{"compound": "Sc6Y3GaN10", "space_group": "Amm2", "method": "PET-MAD-S 1.6 (machine-learned potential)", "remark": "doubtful: the cell and its end members may not have kept one structure", "mixing enthalpy with respect to I4/mmm Sc3Ga2N5 and I4/mmm Sc3Y2N5 [meV/atom]": 27.4}